Calculated properties

r2SCAN+rVV10//rev-vdW-DF2 gives atomic N adsorbed on Si-terminated Mo5Si3(110) (remark: the same calculation in rev-vdW-DF2 missed its lab check) a formation energy relative to NH₃(g) and H₂(g) of -0.07 eV. HSE06 hybrid DFT gives Zn on Ga's site in zinc-blende GaP [F-43m] (in its lowest form at each charge) (remark: not checked against measurements) a relaxation volume for q = -1, EF at the VBM of -0.5 Å³, a relaxation volume of the defect with charge -1, electron chemical potential at the CBM of 2.7 Å³, a rate of change of the formation energy with equibiaxial tensile strain in (001), charge -1, Fermi level at the top of the valence band of 3 meV/% and a first derivative of the defect formation energy with respect to tensile strain, [110] uniaxial stress, q = -1, Fermi level pinned at the top of the valence band of 1 meV/%.